Calculated properties

According to HSE06, Ag4Zn2SnSiO8 (P1) (-2.4% biaxial strain in the (100) plane) has a longest distance from Sn to its first shell of neighbours of 1.948 Å and a strain normal to the (100) plane of 2.823 %.
According to r²SCAN, Sn₂Si₄C₃Ge₃ (Pmm2, no. 25) has a longest distance from Sn to its first shell of neighbours of 2.255 Å.